compound & case & method & Bader charge of the reacting W atom at the transition state [e] & Bader charge of the reacting C atom at the transition state [e] & Bader charge of the reacting H atom at the transition state [e] \\
\hline
bare W(110) & reaction Mo(cht)(CO)3 → C10H7MoO3* + H* (by C-H scission; Mo(cht)(CO)3 = tricarbonyl(cycloheptatriene)molybdenum) at a full inhibitor layer of aniline (bound by aniline → C6H6N* + ½ H2; 2.7 per nm²), less one molecule per cell,, 1.48 nm² cell & r²SCAN+rVV10 & 0.42 & -0.42 & -0.21 \\